Computed values

CdSe (cadmium(II) selenide) in Fm-3m by DFT (PBEsol) → mean Fermi speed 4.374 10⁵ m/s
HfZrN2 in P-6m2 by DFT (PBE) (remark: doubtful) → mean Fermi speed 4.777 10⁵ m/s
CoNiAl2 in P4/mmm by DFT (PBE) (remark: doubtful) → mean Fermi speed 3.521 10⁵ m/s
SnCuO2 in P4mm by r²SCAN+SOC → mean Fermi speed 4.335 10⁵ m/s
TiSi (titanium monosilicide) in P6_3/mmc by DFT (PBE) → mean Fermi speed 3.008 10⁵ m/s
hexagonal close-packed elemental magnesium by rSCAN (remark: doubtful) → mean Fermi speed 9.226 10⁵ m/s
HfN (hafnium(III) nitride) in P6_3/mmc by BLYP (remark: doubtful) → mean Fermi speed 4.913 10⁵ m/s
Cu2SnBi in P-6m2 by optB88-vdW (remark: doubtful) → mean Fermi speed 8.047 10⁵ m/s